Task: estimate the PBEsol result for a neutral vacant tin site in trigonal barium tin telluride Ba₂SnTe₃ (#164) (24-atom cell, from the pure elements).
Answer: formation energy E_f 2.5 eV

Task: estimate the LDA result for a neutral gallium-on-ruthenium antisite defect in tetragonal intermetallic RuPtGa₂ (#123) (32-atom cell, from the pure elements) (remark: doubtful: it includes the strain energy of another functional's geometry).
Answer: formation energy E_f 1.8 eV

Task: estimate the HSE06 result for a neutral interstitial carbon atom in orthorhombic intermetallic Ta₃W₁₃ (#38) (32-atom cell, Ta-rich) (remark: doubtful: it includes the strain energy of another functional's geometry).
Answer: formation energy E_f 1.1 eV

Task: estimate the r2SCAN result for a neutral interstitial helium atom in tetragonal intermetallic NiAu₄Ag (#123) (24-atom cell, from the pure elements).
Answer: formation energy E_f 3.5 eV

Q: What does rVV10 give for a neutral platinum-on-zirconium antisite defect in monoclinic PtZrSSe₃ (#6) (24-atom cell, from the pure elements)?
A: The formation energy E_f is 3.0 eV.

Task: estimate the PET-OMat-S (machine-learned potential) result for a neutral palladium-on-tin antisite defect in orthorhombic intermetallic CaPd₂Sn (#59) (32-atom cell, from the pure elements).
Answer: formation energy E_f 1.1 eV

Task: estimate the PBEsol result for a neutral O vacancy (site 2 of 3) in CoGeO3 (C2/c) (40-atom cell, from the pure elements).
Answer: formation energy E_f 3.0 eV

Q: What does SevenNet-0 (machine-learned potential) give for a neutral S vacancy (site 1 of 2) in Pt4S2Se5Te (P3m1) (36-atom cell, from the pure elements) (remark: doubtful: it includes the strain energy of another functional's geometry)?
A: The formation energy E_f is 0.4 eV.

Q: What does PET-OMAD-S (machine-learned potential) give for a neutral He interstitial in ZrWGe (Pnma) (24-atom cell, from the pure elements)?
A: The formation energy E_f is 3.5 eV.

Task: estimate the r2SCAN result for a neutral vacant barium site in tetragonal barium calcium selenide BaCa₃Se₄ (#123) (32-atom cell, from the pure elements).
Answer: formation energy E_f 7.1 eV

Task: estimate the PET-OMat-S (machine-learned potential) result for a neutral vacant selenium site (next to 3 Mn) in rhombohedral manganese gallium vanadium selenide Mn₃GaVSe₈ (#160) (26-atom cell, from the pure elements).
Answer: formation energy E_f 1.6 eV

Q: What does PBEsol give for a neutral Zn interstitial in Sr4Zn3Ge (Pmm2) (32-atom cell, from the pure elements)?
A: The formation energy E_f is 0.6 eV.